Calculated properties

Compound & Symmetry & Method & Shear elastic modulus [GPa] & E [GPa] \\
\hline
intermetallic Os₂TaGa & Fm-3m & PBEsol & 133 & 348 \\